Ti₃Co₃Ge₂Si [No. 189], biaxially strained by -1% in the (0001) plane by DFT (LDA) (remark: doubtful: the average over energy may be far from the value at the Fermi level itself, and can even change the other way) -> mean density of states in a window of roughly ±0.2 eV centred on EF 0.840 states/eV per atom